- BiRh3Te (space group Pmc2_1, No. 26): DFT-r2SCAN reflectivity for light of wavelength 450 nm 52 %, reflectivity for light of wavelength 550 nm 57 %, reflectivity for light of wavelength 633 nm 58 %, reflectivity for light of wavelength 650 nm 58 %
- FrLi2As (space group Pmmn): DFT-HSE06 theoretical Eg 1.0 eV
- ZnLaAsO (space group R-3m, No. 166): DFT-r2SCAN cell volume per atom 19 A^3/atom
- Nb5LaK2O15 (space group P4/mbm, No. 127): DFT-r2SCAN Nb 4d electron count per atom (filled states) 2.5, normalized first moment of the occupied Nb 4d projected density of states about the VBM -3.83 eV, O 2p electron count per atom (filled states) 4.9, normalized first moment of the occupied O 2p projected density of states about the VBM -2.32 eV
- ZrAg3CsSe4 (space group P-43m, No. 215): r2SCAN+rVV10 Cs 5p electron count per atom (filled states) 6.0, normalized first moment of the occupied Cs 5p projected density of states about the VBM -7.89 eV, Ag 4d electron count per atom (filled states) 9.9, normalized first moment of the occupied Ag 4d projected density of states about the VBM -3.19 eV, Zr 4d electron count per atom (filled states) 2.9, Se 4p electron count per atom (filled states) 4.8
- Au3Mg9Ca (space group C2/m, No. 12): DFT-r2SCAN resistivity × MFP, worst axis 16.7 ×10⁻¹⁶ Ω m²
- RbSb2O4(PO4) (space group C2/c): DFT-r2SCAN effective hole mass parallel to b 5.8 m0, effective mass of holes in the c direction 5.9 m0
- Zr2PSe2 (space group R-3m, No. 166): r2SCAN+rVV10 width of the hyperbolic frequency range 0.29 eV, avg. Im ε_inter for λ from 800 to 2500 nm 8.0
- Ir5Ti3 (space group Cmmm, No. 65): DFT-r2SCAN average Bader charge of Ti 1.60 e, average Bader charge of Ir -0.96 e
- ZnK2CsH5 (space group I4/mcm, No. 140): DFT-r2SCAN minimum Zn–H interatomic distance 1.66 Å, minimum K–H interatomic distance 2.83 Å, minimum Cs–H interatomic distance 2.91 Å
- PaNS (space group P4/nmm, No. 129): r2SCAN shifted to the HSE06 gap n(E ⊥ c) at 589 nm 4.17, RI at 589 nm (along c) 4.03
- SnAg2Ba2 (space group C2/c, No. 15): DFT-r2SCAN bulk modulus B0 37 GPa